{"formula": "Ag2BrCl", "sg": "Cmmm", "xc": "HSEsol", "remark": "doubtful: it includes the strain energy of another functional's geometry", "mixing energy relative to AgCl and AgBr in the P42/mnm structure [meV atom⁻¹]": 0.346}